Computed values

AlPt₆Y₂ (space group C2/m, monoclinic), under biaxial strain of +1.5% in the (001) plane, other dimensions fixed; DFT (r2SCAN); density of states within about 0.2 eV of the Fermi level: 0.417 states/eV per atom; mean in-plane stress, positive in tension: 5.696 GPa
ε-Cu3Sn (space group Pmmn), +2.4% uniaxial strain along [010]; DFT (r2SCAN); density of states within about 0.2 eV of the Fermi level: 0.251 states/eV per atom; energy relative to the unstrained cell: 2.259 meV/atom; uniaxial stress, positive in tension: 2.220 GPa